Calculated properties

Formula  System  Method  Remark  ΔE_ads, reactive, from the gas phase (exothermic < 0) [eV]
SiI4 adsorbed at the bare (0001) face of α-Al2O3  coverage 0.73 per nm², reacted: split into SiI3 (on Al and O) and I (on Al), 1 I-Si bond opened  ωB97M-V//r2SCAN+rVV10  not checked against measurements; other products may be lower  -2.90
CF adsorbed on the clean, buckled-dimer Si(100)-p(2×2) surface  coverage 0.85 per nm², reacted: split into C (on Si) and F (on Si), 1 C-F bond opened  RPBE-D3//r2SCAN+rVV10  the same calculation in r2SCAN+rVV10 missed its lab check; other products may be lower  -5.20
Ta(NMe2)5 adsorbed on hydroxylated monoclinic ZrO2(-111), with 4.5 bridging OH per nm²  coverage 0.75 per nm², reacted: TaC10H31N5 (with H from the surface, on O)  ωB97M-V//r2SCAN+rVV10  not checked against measurements; other products may be lower  -2.09
BCl3 adsorbed on bare bixbyite In2O3(111)  coverage 0.56 per nm², reacted: split into BCl2 (on O) and Cl (on In), 1 B-Cl bond opened  r2SCAN+rVV10  not checked against measurements; other products may be lower  -3.38